Simulation summary

With r2SCAN+SOC, we obtain for Cu3Au-type Mn3Rh an orbital moments (spins along c, Mn) of 0.013 μB, an orbital moments (spins along a, Mn) of 0.013 μB and an orbital moments (spins along a, Rh) of 0.010 μB. With r2SCAN+SOC, we obtain for Cr1 F4 Sr1 (space group I4/mcm) an orbital moments (spins along c, Cr) of -0.010 μB.